| crystal | symmetry | theory | formation energy from the elements [eV per atom] |
|---|---|---|---|
| Cs2CoMnO4 | I-4 | r2SCAN+rVV10 | -1.73 |
| Y2Tl3Br9 | P-3m1, No. 164 | r2SCAN+rVV10 | -1.58 |